DFT results

| Crystal | Space group | Case | Method | Remark | Result |
|---|---|---|---|---|---|
| cubic TiN | Fm-3m, no. 225 | freestanding 1.2 nm (110) film, 8-monolayer film, J ∥ [001], 300 K | RPBE on rescaled r²SCAN geometries | not checked against measurements | ballistic electrical conductance per unit width with a rigid -0.2 eV shift of the Fermi level 13.4 G₀/nm; ballistic electrical conductance per unit width with a rigid -0.1 eV shift of the Fermi level 14.7 G₀/nm; ballistic electrical conductance per unit width with a rigid +0.1 eV shift of the Fermi level 16.0 G₀/nm; ballistic electrical conductance per unit width with a rigid +0.2 eV shift of the Fermi level 16.6 G₀/nm |
| cubic Ir | Fm-3m, no. 225 | freestanding 4.04 nm (100) film, 21-monolayer film, J ∥ [001], 300 K | DFT (r2SCAN) | not checked against measurements; a lower magnetic state may have been missed | ballistic conductance normalised to width 91.6 G₀/nm; specific ballistic conductance G_b/A 1.76 ×10¹⁵ S/m²; ballistic conductance per unit area relative to bulk 0.868; conductivity relative to bulk at the same constant relaxation time 0.734 |
| cubic W | Im-3m, no. 229 | freestanding 1.75 nm (100) film, 11-monolayer film, J ∥ [011], 300 K | DFT (r2SCAN) | not checked against measurements | ballistic electrical conductance per unit width with a rigid -0.2 eV shift of the Fermi level 16.8 G₀/nm; ballistic electrical conductance per unit width with a rigid -0.1 eV shift of the Fermi level 15.1 G₀/nm; ballistic electrical conductance per unit width with a rigid +0.1 eV shift of the Fermi level 15.4 G₀/nm; ballistic electrical conductance per unit width with a rigid +0.2 eV shift of the Fermi level 15.3 G₀/nm |
| cubic Al3Sc | Pm-3m, no. 221 | freestanding 3.07 nm (111) film, 13 layers of atoms, upper face decorated with ordered nitrogen adatoms (3.5 nm⁻²), J ∥ [1-21], T = 300 K | RPBE on rescaled r²SCAN geometries | not checked against measurements | ballistic electrical conductance per unit width with a rigid -0.2 eV shift of the Fermi level 14.4 G₀/nm; ballistic electrical conductance per unit width with a rigid -0.1 eV shift of the Fermi level 13.7 G₀/nm; ballistic electrical conductance per unit width with a rigid +0.1 eV shift of the Fermi level 13.3 G₀/nm; ballistic electrical conductance per unit width with a rigid +0.2 eV shift of the Fermi level 13.4 G₀/nm |
| cubic Rh | Fm-3m, no. 225 | freestanding 1.14 nm (100) film, 6 layers of atoms, upper face decorated with ordered fluorine adatoms (6.9 nm⁻²), J ∥ [011], T = 300 K | PBEsol on rescaled r²SCAN geometries | not checked against measurements | ballistic conductance normalised to width 18.8 G₀/nm; specific ballistic conductance G_b/A 1.29 ×10¹⁵ S/m²; ballistic conductance per unit area relative to bulk 0.553; conductivity relative to bulk at the same constant relaxation time 0.380; ballistic conductance normalised by that of the bare film for the same transport direction 0.687 |
| cubic RuAl | Pm-3m, no. 221 | freestanding 1.04 nm (100) film, 7 atomic layers, Al-terminated on both sides, ordered N adlayer of 5.6 atoms/nm² on the top surface, T = 300 K, transport along [010] | PBEsol on rescaled r²SCAN geometries | not checked against measurements | ballistic electrical conductance per unit width with a rigid -0.2 eV shift of the Fermi level 10.6 G₀/nm; ballistic electrical conductance per unit width with a rigid -0.1 eV shift of the Fermi level 9.31 G₀/nm; ballistic electrical conductance per unit width with a rigid +0.1 eV shift of the Fermi level 7.22 G₀/nm; ballistic electrical conductance per unit width with a rigid +0.2 eV shift of the Fermi level 6.68 G₀/nm |
| CoSi2 | Fm-3m | free-standing 0.61 nm thick (111) film, 6 atomic layers, both faces Si-terminated and cut 0.77 Å above the next Co layer, with 8.2 O atoms/nm² adsorbed in an ordered layer on the top face, 300 K, current along [1-21] | PBEsol on rescaled r²SCAN geometries | not checked against measurements | ballistic conductance normalised to width 6.96 G₀/nm; specific ballistic conductance G_b/A 0.879 ×10¹⁵ S/m²; ballistic conductance per unit area relative to bulk 1.07; conductivity relative to bulk at the same constant relaxation time 0.664; ballistic conductance normalised by that of the bare film for the same transport direction 0.853 |
| cubic RhSi | P2_13, no. 198 | freestanding 0.54 nm (111) film, 8-atomic-layer slab, asymmetrically terminated, top ending in Rh and truncated 0.81 Å above the next Si layer, 300 K, J ∥ [1-21] | PBEsol + non-self-consistent spin-orbit coupling on rescaled r²SCAN geometries | not checked against measurements | ballistic electrical conductance per unit width with a rigid -0.2 eV shift of the Fermi level 1.86 G₀/nm; ballistic electrical conductance per unit width with a rigid -0.1 eV shift of the Fermi level 2.40 G₀/nm; ballistic electrical conductance per unit width with a rigid +0.1 eV shift of the Fermi level 2.21 G₀/nm; ballistic electrical conductance per unit width with a rigid +0.2 eV shift of the Fermi level 1.84 G₀/nm |
| cubic CoSi | P2_13, no. 198 | freestanding 0.66 nm (100) film, 12-atomic-layer slab, both sides Co/Si-terminated and cleaved 0.87 Å above the next Co/Si plane, top side covered by an ordered N overlayer (5.2 atoms nm⁻²), at 300 K, current parallel to the less conductive in-plane <100> axis | RPBE on rescaled r²SCAN geometries | not checked against measurements; functionals differ widely on its moments; very sensitive to the Fermi level | ballistic electrical conductance per unit width with a rigid -0.2 eV shift of the Fermi level 1.70 G₀/nm; ballistic electrical conductance per unit width with a rigid -0.1 eV shift of the Fermi level 1.89 G₀/nm; ballistic electrical conductance per unit width with a rigid +0.1 eV shift of the Fermi level 2.71 G₀/nm; ballistic electrical conductance per unit width with a rigid +0.2 eV shift of the Fermi level 2.93 G₀/nm |
| cubic Au | Fm-3m, no. 225 | freestanding 1.91 nm (111) film, 8-monolayer film, J ∥ [1-21], 300 K | RPBE on rescaled r²SCAN geometries | not checked against measurements | ballistic electrical conductance per unit width with a rigid -0.2 eV shift of the Fermi level 19.7 G₀/nm; ballistic electrical conductance per unit width with a rigid -0.1 eV shift of the Fermi level 19.9 G₀/nm; ballistic electrical conductance per unit width with a rigid +0.1 eV shift of the Fermi level 20.6 G₀/nm; ballistic electrical conductance per unit width with a rigid +0.2 eV shift of the Fermi level 20.9 G₀/nm |
| hexagonal Ru | P6_3/mmc, no. 194 | freestanding 0.95 nm (11-20) film, 7-monolayer film, J ∥ [1-100], 300 K | RPBE on rescaled r²SCAN geometries | not checked against measurements; functionals differ widely on its moments | ballistic conductance normalised to width 9.55 G₀/nm; specific ballistic conductance G_b/A 0.773 ×10¹⁵ S/m²; ballistic conductance per unit area relative to bulk 0.559; conductivity relative to bulk at the same constant relaxation time 0.219; majority-spin ballistic conductance fraction G_maj/(G_maj + G_min) 49 % |
| cubic NiAl | Pm-3m, no. 221 | freestanding 0.74 nm (111) film, 9 atomic layers, Al-terminated on both sides, ordered H adlayer of 7.1 atoms/nm² on the top surface, T = 300 K, transport along [1-21] | DFT (r2SCAN) | not checked against measurements | ballistic electrical conductance per unit width with a rigid -0.2 eV shift of the Fermi level 8.00 G₀/nm; ballistic electrical conductance per unit width with a rigid -0.1 eV shift of the Fermi level 6.74 G₀/nm; ballistic electrical conductance per unit width with a rigid +0.1 eV shift of the Fermi level 7.83 G₀/nm; ballistic electrical conductance per unit width with a rigid +0.2 eV shift of the Fermi level 7.31 G₀/nm |
| cubic Ag | Fm-3m, no. 225 | freestanding 2.37 nm (111) film, 10-monolayer film, J ∥ [10-1], 300 K | RPBE on rescaled r²SCAN geometries | not checked against measurements | ballistic conductance normalised to width 26.9 G₀/nm; specific ballistic conductance G_b/A 0.857 ×10¹⁵ S/m²; ballistic conductance per unit area relative to bulk 0.989; conductivity relative to bulk at the same constant relaxation time 0.962 |
| cubic Ta | Im-3m, no. 229 | freestanding 0.7 nm (110) film, 3 layers of atoms, upper face decorated with ordered oxygen adatoms (6.5 nm⁻²), J ∥ [1-1-1], T = 300 K | RPBE on rescaled r²SCAN geometries | not checked against measurements | ballistic conductance normalised to width 8.16 G₀/nm; specific ballistic conductance G_b/A 0.893 ×10¹⁵ S/m²; ballistic conductance per unit area relative to bulk 0.528; conductivity relative to bulk at the same constant relaxation time 0.304; ballistic conductance normalised by that of the bare film for the same transport direction 0.632 |
| cubic ZrN | Fm-3m, no. 225 | freestanding 1.19 nm (111) film, thickness 9 atomic layers, two Zr-terminated surfaces, T = 300 K, I ∥ [1-21] | DFT (r2SCAN) | not checked against measurements; magnetic here, unlike the bulk, perhaps spuriously | ballistic electrical conductance per unit width with a rigid -0.2 eV shift of the Fermi level 9.71 G₀/nm; ballistic electrical conductance per unit width with a rigid -0.1 eV shift of the Fermi level 9.09 G₀/nm; ballistic electrical conductance per unit width with a rigid +0.1 eV shift of the Fermi level 8.28 G₀/nm; ballistic electrical conductance per unit width with a rigid +0.2 eV shift of the Fermi level 9.13 G₀/nm |
| cubic Pt | Fm-3m, no. 225 | freestanding 1.76 nm (100) film, 9-monolayer film, J ∥ [011], 300 K | DFT (PBEsol) | not checked against measurements | ballistic conductance normalised to width 37.6 G₀/nm; specific ballistic conductance G_b/A 1.65 ×10¹⁵ S/m²; ballistic conductance per unit area relative to bulk 0.773; conductivity relative to bulk at the same constant relaxation time 0.563 |